DFT results

| formula | space group | theory | remark | energy of mixing from KLaTi2O6 and KLaHf2O6 in the Fm-3m structure [meV/atom] |
|---|---|---|---|---|
| KLaHfTiO6 | F-43m | SevenNet-l3i5 (machine-learned potential) | doubtful: the cell and its end members may not have kept one structure | 6.052 |